* MgCu₂GeTe₄ (space group I4̄2m), Nd incorporated on the Cu sublattice: r²SCAN+rVV10 with HSE06 band edges (remark: further charges may be stable; 4f levels left out) (2+/+) charge transition level above the VBM 0.42 eV, (2+/+) charge transition level below the CBM 0.46 eV, (+/0) charge transition level above the VBM 0.51 eV, donor ionization energy (+/0) 0.37 eV